First-principles data

| crystal | symmetry | system | functional | remark | result | observed |
|---|---|---|---|---|---|---|
| Sr2CaPd3Sb4 | C222 | In substituting for Pd (8-fold site), 1 in 9 | r2SCAN-L | doubtful: it includes the strain energy of another functional's geometry | energy of substitution 0.22 eV | - |
| cubic Ti₃Zn₂N | P4₁32, No. 213 | (001) face, 5.1 Å film | r2SCAN | - | DOS near EF (about ±0.2 eV) 1.040 states/eV per atom | - |
| tetragonal MgRh₂NiN | P4/mmm, No. 123 | Ni-site Ga, 1 in 6 | vdW-DF2 | doubtful: it includes the strain energy of another functional's geometry | energy of substitution 0.68 eV | - |
| tetragonal ordered Cs₀.₅Rb₀.₅CdSb₀.₂₅As₀.₇₅ | I4mm, No. 107 | - | PBEsol+D3(BJ) | doubtful: it includes the strain energy of another functional's geometry | ΔH_mix relative to CsRbCd₂Sb₂ (P4mm) and CsRbCd₂As₂ (P4mm) 10.28 meV/atom | - |
| Au₃Cu | - | (0001) surface slab, about 12 Å thick ({0001} on the underlying hexagonal axes) | HSE06 | - | work function φ 5.07 eV | - |
| Y4PdCu2Zn | R-3m | (11-20) surface, 12.2 Å film | HSE06 | doubtful: it includes the strain energy of another functional's geometry | surface energy per unit area 1.13 J/m² | - |
| chalcopyrite AgAlTe₂ | - | Ag-site Fe, 1 in 8 | r2SCAN | - | total spin moment ms of the cell 3 μB; maximum atom-resolved spin moment 2.866 μB | - |
| monoclinic AuSn₂ | C2/c, No. 15 | - | PBEsol | - | E_f -0.14 eV/atom | AuSn2 (Pbca): formation enthalpy -10.14 kcal/mol (298.15 K) |